Simulation summary

Crystal  Space group  Case  Theory  Remark  Result  measured
Cs2RbI3  I4/mmm  -  MACE-MPA-0+D3(BJ) (machine-learned potential)  -  polycrystalline shear modulus in the Voigt-Reuss-Hill approximation 4.65 GPa; aggregate Young's modulus Y (VRH) 12.14 GPa; elastic tensor component C11 16.66 GPa; elastic tensor component C12 12.29 GPa; elastic tensor component C13 2.26 GPa; elastic tensor component C33 26.36 GPa  -
AlBN2  P3m1  -2% uniaxial strain along [11-20]  PBEsol  -  average lateral strain 0.517 %  -
BeS3  P-421m  -  PBEsol  without LO-TO splitting  highest-frequency Γ mode without LO–TO splitting 470 cm^-1  -
PbSi9  I-4  -  PBEsol  -  electron effective mass 0.26 mₑ  -
Ni9Al2Ge  P4/mmm  +2.25% biaxial strain in the (100) plane  SevenNet-l3i5 (machine-learned potential)  -  strain energy 6.494 meV per atom; mean in-plane stress σ∥ (positive = tensile) 3.880 GPa  -
ZrMoRu2N2  P4mm  at 2 GPa  PBE  -  calculated energy gap 0.00 eV  -
ThGa12  Fm-3m  -  PBEsol  without LO-TO splitting  highest-frequency Γ mode without LO–TO splitting 322 cm^-1  -
Sc2GaAl2Sb5  Imm2  -  LDA  -  electron effective mass 0.80 mₑ  -
Ta4NbWCN5  Pm  +0.75% uniaxial strain along [010]  PBE  -  volume per atom 11.6 Å3/atom  -
ZrTaC2  Pmm2  -2.25% biaxial strain in the (001) plane  PBE  -  density of states N(E) averaged over approximately EF ± 0.4 eV 0.271 states/eV per atom  -
LuGdO3  P3m1  on the lattice of LaGdO3  LDA (VWN)  -  net magnetization 1.40 Bohr magnetons per atom  -
ordered AlAs0.5P0.5  P3m1  -  PBE+D3  -  volume per atom 21.9 Å3/atom  -
HfTi2N3  P-3m1  -  r²SCAN  -  density of states N(E) averaged over approximately EF ± 0.2 eV 0.354 states/eV per atom  -
Zn3S2Te  P3m1  -2% biaxial strain in the (0001) plane  HSEsol  -  calculated energy gap 1.14 eV  -
PbFCl-type zirconium oxide sulfide  -  +1% uniaxial strain along [110]  HSE06@PBE  -  calculated energy gap 1.81 eV  -
rutile TiO2  P42/mnm  +4.5% shear strain between [001] and [100]  PBE  doubtful  electron effective mass 0.86 mₑ  unstrained TiO2 (anatase, I41/amd): electron mass 1 m_e (smallest effective mass, slightly oxygen-deficient)